DFT results

orthorhombic Ba₃ThTe₇ [No. 44], temperature: 300, carriers: electrons, doping: 19 by strained cells' stresses (r2SCAN+rVV10) => longitudinal elastic constant supplied to AMSET 56 GPa
anti-CdI2-type Ti2O [P-3m1] by r2SCAN+D4 => cell volume per atom 12.0 Å3/atom
cubic BiMg₂O₄ [No. 227] by r2SCAN => magnetic moment per atom 0.00 μ_B/atom
rhombohedral Fe₄CoAl₂ [No. 166] by r2SCAN => cell volume per atom 12.0 Å3/atom
orthorhombic Al₂GeO₅ [No. 58] by HSE06 => calculated minimum direct band gap 5.74 eV, crystallographic density Dx 3.80 g cm⁻³, energy relative to competing phases 9 meV/atom
orthorhombic La₃Rh₂Ge₃ [No. 63] by r2SCAN => magnetic moment per atom 0.00 μ_B/atom
B [Pnnm], (112) surface by r2SCAN => E_surf 2.42 J/m^2
triclinic CsSb₂S₄ [No. 2] by r2SCAN+rVV10 (remark: without LO-TO splitting) => highest optical phonon frequency at Γ 477 cm^-1
trigonal CaAu₆Bi₂ [No. 156] by r2SCAN, for the best-conducting or the mean polarisation (remark: above a zero of ε1 at 0.29 eV that is too damped to count) => lowest plasmon energy (best-conducting or mean polarization) 11.16 eV
monoclinic Ag₂HgGeTe₂S₂ [No. 5] by r2SCAN => cell volume per atom 27.1 Å3/atom
perovskite lanthanum tungsten nitride (123̄2) by r2SCAN+rVV10 => E_surf 1.81 J/m^2
hexagonal MgBe₂ [No. 191] by r2SCAN => cell volume per atom 12.6 Å3/atom
Ir3Sn5 [P21/c] by r2SCAN => crystallographic density Dx 11.75 g cm⁻³, energy relative to competing phases 77 meV/atom, crystal binding energy relative to isolated atoms 4.92 eV/atom
beta-europium orthosilicate by r2SCAN => crystallographic density Dx 6.79 g cm⁻³, energy relative to competing phases -53 meV/atom, crystal binding energy relative to isolated atoms 6.14 eV/atom [experiment: density 6.67 g/cm³ (monoclinic, single crystal, 293 K)]
rhombohedral Bi₂GeTe₄ [No. 166] by HSE06 with spin-orbit coupling => signed inversion gap at the HSE06 level (positive if normal, negative if inverted) -0.30 eV
SrAg2 [Imma] by revTPSS => crystallographic density Dx 6.76 g cm⁻³, electronic density of states at the Fermi level N(EF) 0.37 per eV per atom